Calculated properties

| crystal | method | remark | computed Tauc gap [eV] | refractive index at 633 nm |
|---|---|---|---|---|
| Si22.5Al9.5Mg4.4O63.6 glass | r2SCAN with HSE06's shift | a learned potential made the glass | 6.46 | 1.519 |